crystal	space group	case	method	remark	result
corundum (Al₂O₃)	-	V_O–V_O pair, total spin moment of 0 μB in the 0 charge state and 1 μB in the -1 charge state	hybrid DFT (HSE06)	such values missed their lab check	E(q = 0, Req of q = -1) − E(q = 0, Req of q = 0) 1.28 eV; electron–phonon coupling strength (Huang–Rhys factor) in charge state 0, from the geometry of charge state -1 27; ħΩ (charge 0, 0/-1 configuration coordinate) 38 meV; E(q = -1, Req of q = 0) − E(q = -1, Req of q = -1) 1.08 eV; electron–phonon coupling strength (Huang–Rhys factor) in charge state -1, from the geometry of charge state 0 25; ħΩ (charge -1, 0/-1 configuration coordinate) 33 meV
wurtzite GaN	P63mc	Sn on Ga's site next to interstitial H, net spin 0 μB at charge +2 and 1 μB at charge +1, in a metastable form at charge +2	HISS	one charge is never the lowest (negative U); the pair isn't bound at some charges; such values missed their lab check	E(q = +2, Req of q = +1) − E(q = +2, Req of q = +2) 1.62 eV